Task: estimate the rVV10 result for C4H4TlI3N2 (P-1).
Answer: formation energy -0.2 eV atom⁻¹

Q: What does PBEsol give for PtTa₂ (No. 139)?
A: The formation energy is -0.4 eV atom⁻¹.

Q: What does PBEsol give for CuPd₁₂Sn₃ (No. 123)?
A: The formation energy is -0.4 eV atom⁻¹.

Q: What does LDA give for AgC₂Rb (No. 131) (remark: doubtful: it relaxed to a cell whose proportions differ from the given one's by over 8%)?
A: The formation energy is 0.5 eV atom⁻¹.

Q: What does PBEsol give for LaMg₂Rh (No. 63)?
A: The formation energy is -0.4 eV atom⁻¹.

Task: estimate the RPA@r2SCAN result for Ni₃P (No. 182) (remark: doubtful: it includes the strain energy of another functional's geometry).
Answer: formation energy -0.1 eV atom⁻¹
Experiment gives Ni3P (I-4) a formation enthalpy of -220 kJ/mol.

Q: What does MACE-MPA-0 (machine-learned potential) give for Ca2Ir2Al (Immm)?
A: The formation energy is -0.7 eV atom⁻¹.

Q: What does r2SCAN-L give for MoRhCoCu (F-43m) (remark: not the ground state)?
A: The formation energy is 0.1 eV atom⁻¹.

Task: estimate the r2SCAN result for Ag₃Cu₄Rh (No. 10).
Answer: formation energy 0.2 eV atom⁻¹

Task: estimate the OFR2 result for Ga₃InN₃Sb (No. 8) (remark: doubtful: it includes the strain energy of another functional's geometry).
Answer: formation energy -0.2 eV atom⁻¹

Task: estimate the LDA result for SrGeCl6 (R-3m) (remark: doubtful: it includes the strain energy of another functional's geometry).
Answer: formation energy -1.6 eV atom⁻¹

Q: What does r2SCAN+SOC give for Ag₂AlBaS₄ (No. 121) (remark: doubtful: it includes the strain energy of another functional's geometry)?
A: The formation energy is -1.1 eV atom⁻¹.

Q: What does rev-vdW-DF2 give for Mo₃S₇TaTe (No. 6)?
A: The formation energy is -1.0 eV atom⁻¹.

Q: What does PBEsol give for ordered Hg₀.₅Zn₀.₅S (No. 160)?
A: The formation energy is -0.5 eV atom⁻¹.

Task: estimate the RPA@r2SCAN result for Mo4CrAlN2 (P-6m2) (remark: doubtful: it includes the strain energy of another functional's geometry).
Answer: formation energy -0.1 eV atom⁻¹

Task: estimate the r2SCAN result for NbMo3S7Se (P3m1) (remark: doubtful: it includes the strain energy of another functional's geometry).
Answer: formation energy -1.0 eV atom⁻¹